Computed values

At the mBJ level, zinc-blende CdTe (F-43m) shows a calculated excess of the least direct gap over the band gap in mBJ of 0.00 eV.
At the r2SCAN level, AuBe5-type ZrNi5 shows a spin polarisation of the current, negative for the minority spin of 17 %, a lowest plasma frequency of any direction of 2.67 eV, a highest plasma frequency of any direction of 2.67 eV, a resistivity times mean free path of 18.6 10⁻¹⁶ Ω m², a resistivity times mean free path, along the best axis of 18.6 10⁻¹⁶ Ω m² and a resistivity times mean free path, along the worst axis of 18.6 10⁻¹⁶ Ω m².
At the r2SCAN level, LiCaB9 (P4/mmm) shows a density of 2.21 g/cm³, an energy above competing phases of 6 meV/atom and a cohesive energy of 5.80 eV/atom.
At the r²SCAN+U level, Cs2CeCuF6 (Fm-3m) (remark: the magnetic order is undecided) shows a net moment of 0.10 μB/atom.
According to r2SCAN, Sc2Ti3C4 (C2/m) has a volume of 12.3 Å³/atom.
At the r2SCAN level, Sn3GeO8 (C2/c) shows a volume of 11.1 Å³/atom.
According to HSE06, as a correction to r²SCAN+rVV10, the (010) facet of GaOCl (Pca21) (against: GaAs) has an ionisation energy by HSE06 of 8.98 eV and an electron affinity by HSE06 of 4.80 eV.
At the r²SCAN+rVV10 level, VO2F (Cc) shows an energy of formation of -2.67 eV/atom.